Crystal & Space group & System & Theory & Remark & Electron effective mass [m_0] \\
\hline
Cd2 Mg3 O6 Zn1 & No. 8 & - & RPBE & - & 0.24 \\
1T-HfS₂ & No. 164 & atomically thin sheet, 1 layer & DFT-LDA & - & 0.39 \\
S & No. 152 & - & PBE+D3(BJ) & - & 1.30 \\
Al1 Ga1 In2 N6 Sc2 & No. 8 & - & GGA-PBE & - & 0.21 \\
Nb1 O4 Y1 & No. 4 & - & GGA-PBEsol & - & 1.50 \\
S1 Sb2 Se2 & No. 62 & - & DFT-LDA & doubtful & 0.32 \\
Li1 Na3 Nb4 O12 & No. 5 & - & GGA-PBEsol & - & 3.36 \\
α-HfNCl & - & - & optB88-vdW & doubtful & 0.54 \\
ordered W₀.₅Mo₀.₅O₃ & No. 26 & atomically thin sheet, 2 layers & GGA-PBE & - & 0.51 \\
O4 Si1 Ti1 & No. 216 & - & AM05 & doubtful & 3.66 \\
Br2 Pb1 & No. 62 & - & DFT-LDA & - & 0.39 \\
Al3 As4 Ga2 In1 P2 & No. 1 & - & GGA-PBEsol & - & 0.09 \\
4H-PbI₂ & - & atomically thin sheet, 2 layers & r2SCAN+D3(BJ) & - & 0.27 \\
Sb1 Sc1 Se2 Te1 & No. 160 & - & DFT-LDA & - & 0.49 \\
Hf2 S6 Zr1 & No. 12 & - & GLLB-SC & doubtful & 0.66 \\
Janus SnSSe & No. 156 & atomically thin sheet, 1 layer & rev-vdW-DF2 & - & 0.35 \\